crystal; symmetry; case; theory; remark; result; experiment
Sr2BiSbO4BrCl; Pm; at a pressure of 2 GPa; PBEsol; -; harmonic mean of the directional hole effective masses 1.321 m0; -
Pb5S2SeTe2; I4mm; +2.4% biaxial strain in the (110) plane; LAK; doubtful; harmonic mean of the directional hole effective masses 0.410 m0; -
ScInSi2O7; Imma; under biaxial strain of -3% in the (001) plane, other dimensions fixed; PBEsol; doubtful; harmonic mean of the directional hole effective masses 1.074 m0; -
ordered Mg0.25Cd0.25Hg0.5Te; R3m; -; HLE17; -; harmonic mean of the directional hole effective masses 0.147 m0; -
As4Se2S3; C2/c; -3.6% uniaxial strain along [100], other dimensions held; r2SCAN+rVV10; -; "harmonic mean of the directional hole effective masses 0.368 m0; median energy of optical transitions 3.869 eV"; -
Cs2BiSbO4; C2; -; r2SCAN; -; harmonic mean of the directional hole effective masses 3.770 m0; -
C16H4Cl4N4; P-1; (010) biaxial strain, ε = -0.5%; HSE06+D3(BJ); doubtful; harmonic mean of the directional hole effective masses 1.537 m0; -
okayamalite (Ca2B2SiO7); -; -; SCAN; doubtful; harmonic mean of the directional hole effective masses 3.570 m0; -
ZrSn5N8; R-3m; -; AM05; doubtful; harmonic mean of the directional hole effective masses 0.573 m0; -
ordered Mg2SI1.5Br0.5; Cm; -; EV93; -; harmonic mean of the directional hole effective masses 0.599 m0; -
LiBSe2; I-42d; -; LDA; -; "harmonic mean of the directional hole effective masses 0.356 m0; median energy of optical transitions 5.804 eV"; -
CsOsF6; R-3m; -; HSE06; doubtful; harmonic mean of the directional hole effective masses 7.941 m0; -
C8H20AuF6N4P; C2/m; at a pressure of 2 GPa; rVV10; doubtful; harmonic mean of the directional hole effective masses 2.858 m0; -
γ-GaSe; R3m; -; r2SCAN+D3(BJ); -; harmonic mean of the directional hole effective masses 0.315 m0; GaSe (phase not stated): hole mass = 0.5 m_e (density-of-states, approximate value, p-type, Hall constant)
parawollastonite-type cadmium metasilicate; -; -1% strain applied along the [010] axis; PBEsol+D3; doubtful; harmonic mean of the directional hole effective masses 3.930 m0; -
Sr3Lu4O9; R3; -; PBEsol; -; harmonic mean of the directional hole effective masses 1.205 m0; -
LuBi3Mo4N12; C2; -; PBEsol; -; harmonic mean of the directional hole effective masses 0.951 m0; -
Cd2SeS; Pmc21; -; rSCAN; -; "harmonic mean of the directional hole effective masses 0.343 m0; median energy of optical transitions 5.566 eV"; -
C10H4N4S4; P21/c; at a pressure of 2 GPa; rVV10; doubtful; harmonic mean of the directional hole effective masses 0.958 m0; -
HfPtS3Te; P3m1; -; LAK; -; harmonic mean of the directional hole effective masses 1.723 m0; -
Al2Ga3N3As2; C2; under biaxial strain of +3% in the (001) plane, other dimensions fixed; PBEsol; doubtful; harmonic mean of the directional hole effective masses 0.210 m0; -
CaY2ZrO6; R3; -; r2SCAN; doubtful; harmonic mean of the directional hole effective masses 2.809 m0; -
BaMg2Si2O7; C2/c; -1% uniaxial strain along [100]; r2SCAN; doubtful; harmonic mean of the directional hole effective masses 5.552 m0; -
Pb2SnZnS4; Pm; -; MS0; -; harmonic mean of the directional hole effective masses 0.668 m0; -
ScAlCl6; -; isolated sheet, biaxially strained in plane by +1.5%; LDA; doubtful; harmonic mean of the directional hole effective masses 1.547 m0; -
Na3LiGa4C4; P-6m2; -; r2SCAN; doubtful: the gap is so narrow that the bands may be inverted; harmonic mean of the directional hole effective masses 0.359 m0; -
C28H12F4N4O2S2; P-1; at 2 GPa; r2SCAN+D3(BJ); doubtful: the cell isn't fully relaxed; harmonic mean of the directional hole effective masses 1.060 m0; -
CaIn2O4 (calcium indium oxide); I4/mmm; -; PBEsol; -; harmonic mean of the directional hole effective masses 1.538 m0; -
ordered Ga0.5Al0.5Sb; Pmm2; -; TASK; -; harmonic mean of the directional hole effective masses 0.159 m0; -
ordered ZnS0.5Se0.25Te0.25; Pm; under biaxial strain of -2.4% in the (001) plane, other dimensions fixed; LDA; -; harmonic mean of the directional hole effective masses 0.285 m0; -
LiCa2CuO4; P4/mmm; -; r2SCAN; -; harmonic mean of the directional hole effective masses 0.937 m0; -
CaZrSeO6; P312; (11-20) biaxial strain, ε = +1.6%; GLLB-SC; doubtful; harmonic mean of the directional hole effective masses 6.465 m0; -